[WO2(C2HO4)2(C2H2O4)(H2O)] in aqueous solution, distorted octahedral, singlet, ligand bound by 3 carboxyl O, protonated at carboxyl O ×4; ligand, in any protonation state: oxalate | ωB97M-V/SMD//B3LYP-D4 with no outer waters | partial charge on W from IAO population analysis 2.05 e | average IAO charge per C2HO4 ligand -0.50 e | C2H2O4 ligand group charge from intrinsic atomic orbital analysis 0.01 e | mean IAO charge per oxido ligand -0.62 e | aqua ligand charge (IAO) 0.18 e | IAO partial charge of the most positively charged hydrogen atom 0.447 e
bare MgO(100) surface, F atom (bonded to Cl) of intact adsorbed ClF3, coverage 0.71 per nm² | HSE06 ΔSCF on r2SCAN+rVV10 geometries (remark: not checked against measurements; at best metastable, as a reacted form is lower; less sure, as electrons probably drifted into a level that the hole pulls down) | F 1s BE relative to that of F bound to Cl in ClF3 vapor (1.61 Å from the adjacent heavy atom) -6.53 eV
monoclinic Ga2O3, Ca substituting for Ga, charge +1, spin 1, on the Ga site with 6 O at a mean 2.00 Å, about C1 symmetry, nucleus: Ga with 4 O at 1.81 to 1.88 Å, 4.99 Å from the atom with the most spin | DD-PBE0 on HSE06 geometries | ⁶⁹Ga quadrupolar coupling constant CQ 34.2 MHz | spin density integrated over the atom's Voronoi cell -0.004 electrons
GaN, complex of a N-site vacancy and Sn substituting for Ga, charge +1, spin 1/2, about C1 symmetry, nucleus: Ga with 3 N at 1.90 to 1.93 Å, 3.24 Å from the atom with the most spin | HSE06 (remark: the isotropic part lacks core polarization) | ⁶⁹Ga A-tensor eigenvalue of least magnitude 370 MHz | ⁶⁹Ga principal hyperfine coupling constant (second largest in magnitude) 371 MHz | largest-magnitude principal value of the ⁶⁹Ga hyperfine tensor 456 MHz
HfO2, recoiling Hf atom, monoclinic baddeleyite structure, axes a < b < c, β = 99°, bonded to 7 O, 192-atom cell at 0 K, kicked along [-0.66 0.46 -1], 10° from pointing at a bonded neighbour, on a line that passes 0.4 Å from the O atom 2.2 Å ahead | r2SCAN molecular dynamics | largest single-atom E_kin excluding the struck atom, following a recoil of 42.8 eV 7.3 eV | largest single-atom E_kin excluding the struck atom, following a recoil of 51.4 eV 9.2 eV | largest single-atom E_kin excluding the struck atom, following a recoil of 56.3 eV 10.3 eV | largest single-atom E_kin excluding the struck atom, following a recoil of 61.6 eV 11.5 eV
RuO(OH)/RuAl(110) with mixed Al/Ru termination | rev-vdW-DF2 | Bader net charge Q_ads -1.87 e | work-function difference between the surface with and without the adsorbate, one adsorbate per 1.01 nm² -0.27 eV | highest-frequency harmonic mode of the adsorbate 3633 cm-1
Pd2Al3 [P-3m1], free-standing 2.06 nm thick (0001) film, 20 atomic layers, both faces Al-terminated and cut 1.02 Å above the next Pd layer, 300 K, current along [11-20], by projection on atomic spheres | r2SCAN | layer-resolved ballistic conductance fraction (layer 1 from the top, Al plane) 1.8 % | layer-resolved ballistic conductance fraction (layer 2 from the top, Pd plane) 9.1 % | layer-resolved ballistic conductance fraction (layer 3 from the top, Al plane) 1.9 % | layer-resolved ballistic conductance fraction (layer 4 from the top, Pd plane) 9.5 % | layer-resolved ballistic conductance fraction (layer 5 from the top, Al plane) 1.7 % | layer-resolved ballistic conductance fraction (layer 6 from the top, Al plane) 1.9 %
amorphous Ga-Zn-O with Ga:Zn = 1:1, Ga atom (bonded to 4 O; 3.80 Å from the defect) at an O vacancy holding two H (charge +2; as one H on metal and a hydroxyl; the missing O was bonded to 2 Ga and 1 Zn; nearest metals Ga at 1.8 Å, Zn at 2.2 Å, Ga at 2.9 Å, Zn at 3.1 Å and Ga at 3.2 Å) | HSE06 on r2SCAN geometries (remark: such values missed their lab check; a learned potential made the glass) | ⁷¹Ga quadrupole coupling constant (C_Q) -15.8 MHz